DFT results

* C16H10O4 in P21/c: r²SCAN+rVV10 formation energy -0.1 eV/atom